bare cubic TaN(100), distorted, Cl atom (bonded to Ta of the surface) of adsorbed atomic Cl, coverage 0.65 per nm²
functional: r2SCAN+rVV10
remark: the thin slab distorts; the surface is metastable, as it has a lower form
adsorbate–substrate bond distance d(Cl–Ta): 2.40 Å
height relative to the topmost heavy atom of the surface before adsorption: 1.9 Å

NiSi₂ (nickel disilicide) in Fm-3m, fluorite structure, uniaxial tension along [110], all other stress components relaxed
functional: DFT (r2SCAN)
remark: not checked against measurements; approximate; only a few wavevectors were tested
critical true stress σ_c (phonon instability occurs first): 19.8 GPa
tensile engineering strain at first instability: 16.1 %

C diffusion along the coincidence interface of Ru(0001) with N-terminated WC-type TaN(0001), near-coincidence 16:13 cell, rotated through 13.9°, TaN layer under 2.2% and 2.2% in-plane strain
functional: DFT (r2SCAN)
remark: this method missed its lab check; an idealized interface
activation energy for migration of interstitial C along [2-1-10]: 1.59 eV
activation energy for migration of interstitial C along [01-10]: 1.59 eV

pristine Ti(0001) surface, reaction WF6 → WF5* + F* (dissociative adsorption), 1.19 nm² supercell
functional: r2SCAN+rVV10
remark: not checked against measurements; other bonds change too; r2SCAN+rVV10's magnetism here may be an artefact
reaction energy ΔE, separated reactants → product: -8.80 eV

wurtzite aluminium nitride, Si at the Al position paired with Y at the Al position (SiAl–YAl), global-minimum configuration found for each charge state
functional: hybrid DFT (HSE06)
remark: not checked against measurements
E_f(strained) − E_f(unstrained) for q = -1 at E_F = E_VBM, hydrostatic ΔV/V_0 = -1.5%: 273 meV
E_f(strained) − E_f(unstrained) for q = -1 at E_F = E_VBM, hydrostatic ΔV/V_0 = +1.5%: -275 meV
E_form(ε_biax = -2%) − E_form(ε_biax = 0), (001) plane, q = -1, E_F = E_V: 662 meV
E_form(ε_biax = +2%) − E_form(ε_biax = 0), (001) plane, q = -1, E_F = E_V: -841 meV
formation energy at -1% strain under [100] uniaxial stress relative to the unstrained crystal, charge state -1, energetically most favourable orientation, Fermi level at the valence band maximum: 78 meV
formation energy at +1% strain under [100] uniaxial stress relative to the unstrained crystal, charge state -1, energetically most favourable orientation, Fermi level at the valence band maximum: -180 meV

antipolar Pbca phase of Hf₀.₅Zr₀.₅O₂ with 12.5% Ti substitution on the cation sublattice, coherent with the (001) plane of the polar phase at +2% biaxial strain, in its own most stable orientation, one SQS supercell (Hf₁₄Zr₁₄Ti₄O₆₄)
functional: r2SCAN+rVV10
Ti effective coordination number: 6.3
average first-shell bond length of Ti: 2.051 Å
Hf effective coordination number: 6.8
average first-shell bond length of Hf: 2.144 Å
Zr effective coordination number: 6.8
average first-shell bond length of Zr: 2.157 Å

hydrogen-terminated germanium (111) with one Ge-H bond per top-layer atom, etch step (*Ge)GeHF2 + HF(g) → *GeH + GeHF3(g) (HF breaking the last Ge-Ge back bond), cell area 1.25 nm²
functional: RPBE//r2SCAN+rVV10
remark: r2SCAN+rVV10 missed its lab check on barriers
activation energy from the adsorbed state: 1.93 eV
E_TS (relative to separated reactants): 1.79 eV
transition-state energy relative to the adsorbed products: 1.76 eV

rutile GeO2 in P42/mnm, Al on Ge's site next to Si on Ge's site, charge 0, spin 1/2, about Cs symmetry, nucleus: O with 1 Si at 1.78 Å and 2 Ge at 1.90 to 1.95 Å, 2.54 Å from the atom with the most spin, mean of 2 alike
functional: DD-PBE0 on HSE06 geometries
¹⁷O hyperfine coupling (A_xx + A_yy + A_zz)/3: -3.53 MHz
A_dip(¹⁷O) (A∥ = A_iso + 2A_dip): -5.76 MHz
C_Q(¹⁷O): 6.93 MHz
site spin magnetisation (Voronoi-cell integration): 0.029 electrons